Simulation summary

[GGA-PBEsol] Sc₂InS (R3̄m): θ_D from elastic constants = 375.8 K
[GGA-PBEsol] InAl₄P₂As₃(010) (Cm), t_film = 6.0 Å: surface energy σ = 0.86 J/m²
[r²SCAN] CrRh₃(112̄0) (P6̄m2), t_film = 4.0 Å: density of states N(E) averaged over approximately E_F ± 0.2 eV = 1.350 states/eV per atom
[rVV10] NbTe₅ (Cmcm): bulk modulus B = 24 GPa
[GGA-PBEsol] Ca5Pb3 (P63/mcm), (10-11) surface, 13.0 Å film: work function Φ = 2.83 eV
[evGW@r2SCAN] chalcopyrite ZnSiP2 (I-42d), Sn substituting for Si, 25% Sn: calculated maximum bandgap in the neighbourhood of the Fermi energy = 2.005 eV, calculated gap between the highest occupied and lowest unoccupied levels = 2.005 eV; vs measured: undoped ZnSiP2 (chalcopyrite, I-42d): band gap 2.07 eV (pseudodirect)
[HSE06] Nb₄MoGe₃(101) (I4/mcm), t_film = 9.0 Å (remark: doubtful: it includes the strain energy of another functional's geometry): surface energy σ = 2.04 J/m²
[r²SCAN] TaNbO₅ (C2), point defect N_O (site 1 of 6), 1 out of 30: net μ_spin per cell = 1 μ_B, maximum local spin moment = 0.696 μ_B
[r2SCAN-L] MoPt₃Cu₂ (P4/mmm) (remark: doubtful: it includes the strain energy of another functional's geometry): formation energy from the elements = -0.22 eV atom⁻¹
[GGA-PBEsol] Ba₃LaAu₄ (P4/mmm), point defect Ag_Au (8-fold site), 1 out of 16: density of states N(E) averaged over approximately E_F ± 0.4 eV = 0.735 states/eV per atom
[HSE06] CsKMg2As2 (P4mm): bulk modulus B = 20 GPa
[PBEsol+DMFT] Co₂PdPtNi₈ (C2/m): maximum dynamically screened moment of a d shell in the paramagnetic state = 1.438 μ_B, largest instantaneous d-electron local moment = 1.816 μ_B, m*/m_band = 2.750
[r²SCAN] NiBiF₅ (C2/c), point defect Si_Bi, 1 out of 4 (remark: not the ground state): net μ_spin per cell = 7 μ_B, maximum local spin moment = 1.698 μ_B
[HSE06] Cd₂Hg₃S₃Se₂ (Imm2), point defect As_Se (site 2 of 2), 1 out of 6 (remark: doubtful: a missing or small moment may come from starting with too little spin, or none): substitution energy = 2.12 eV
[HISS+SOC] BiNO₄ (Aem2), atomically thin sheet, 1 ML: calculated band-gap energy = 4.29 eV
[MACE-MPA-0 (machine-learned potential)] Ba₂Sb₂O₇ (Cmcm): cell volume per atom = 16.0 A^3/atom